Cu2ZnSiTe3S (11-1) [Cm], outermost layer a half-occupied layer of Zn, subsurface S, from the bulk band edges by r2SCAN -> electron affinity χ 4.6 eV